First-principles data

PBEsol predicts that orthorhombic SiO$_2$ (space group Cmce, No. 64) (+1.5% [010] uniaxial strain) has a longest O bond length in the first coordination shell of 1.617 angstrom and a mean strain normal to the load axis of -0.146 %. r2SCAN predicts that monoclinic TiSn$_2$Pb$_3$O$_9$ (space group Pm, No. 6) has a volume of 13.4 Å³/atom. PBE gives orthorhombic InZnCuSb$_2$ (space group Pmmm, No. 47) (P = 6 GPa) a calculated bandgap of 0.00 eV. PBEsol predicts that hexagonal V$_3$Al$_3$N$_8$ (space group P$\bar{6}$, No. 174) (+1.6% uniaxial deformation along [1$\bar{1}$00], cell otherwise fixed) (remark: doubtful) has a density of electronic states g(E) within roughly 0.4 eV on either side of the Fermi level of 0.167 states/eV per atom. r2SCAN predicts that CuAu-type IrNb has a ΔE$_f$ of -0.59 eV per atom. PBE gives monoclinic CrTa$_2$C$_3$ (space group C2/m, No. 12) a density of electronic states g(E) within roughly 0.4 eV on either side of the Fermi level of 0.289 states/eV per atom, a spin polarization P close to the Fermi level of -6.89 % and a maximum local spin moment of 2.389 Bohr magnetons. rev-vdW-DF2 gives trigonal GeBi$_2$Sb$_2$Se$_7$ (space group P$\bar{3}$m1, No. 164) a ΔE$_f$ of -0.31 eV per atom. AM05 gives rocksalt AgBr (space group Fm$\bar{3}$m, No. 225) (under biaxial strain of -1% in the (111) plane) a calculated bandgap of 0.86 eV. In the lab, unstrained AgBr (rock-salt, Fm-3m) shows a band gap of 2.7 eV. PBE predicts that rhombohedral TiSiC$_2$ (space group R3m, No. 160) (constrained to the GeSiC$_2$ lattice) has a lowest optical phonon frequency at Γ (imaginary shown as negative) of -152.7 cm⁻¹. PBE+D3(BJ) predicts that trigonal ScAlO$_3$ (space group P3m1, No. 156) has a ΔE$_f$ of -3.19 eV per atom. PBE predicts that Ta3VO8 (space group P2/m) (+1% biaxial strain in the (001) plane) has a density of electronic states g(E) within roughly 0.4 eV on either side of the Fermi level of 0.449 states/eV per atom, a spin polarization P close to the Fermi level of 33.76 %, a maximum local spin moment of 2.060 Bohr magnetons and an average in-plane stress (tensile positive) of 2.254 GPa. PET-OMat-S (machine-learned potential) gives monoclinic CuAg$_3$Co$_2$ (space group P2/m, No. 10) a Voigt–Reuss–Hill shear modulus of 28.56 GPa, a VRH Young's modulus of 78.93 GPa, a Poisson's ratio ν$_H$ in the Hill approximation of 0.382, a longitudinal wave velocity of the polycrystalline aggregate of 3.963 km/s, a polycrystalline shear wave velocity of 1.734 km/s and a Debye temperature derived from elastic moduli of 237.9 K. PW91 gives orthorhombic GeHf$_2$O$_6$ (space group C222, No. 21) (under biaxial strain of -2% in the (100) plane) (remark: doubtful) a directional harmonic mean hole mass ⟨1/m$_h$*⟩⁻¹ of 2.774 mₑ. HSE06 gives GaIn6P7 (space group R3m) a calculated bandgap of 1.32 eV. PBE predicts that hexagonal NbCrC$_2$ (space group P$\bar{6}$m2, No. 187) has a volume of 10.0 Å³/atom. PBE predicts that monoclinic Cu$_2$NBr (space group C2, No. 5) (constrained to the Cu$_2$NCl lattice) has a density of electronic states g(E) within roughly 0.2 eV on either side of the Fermi level of 0.427 states/eV per atom and an average Fermi velocity of 4.225 10⁵ m/s.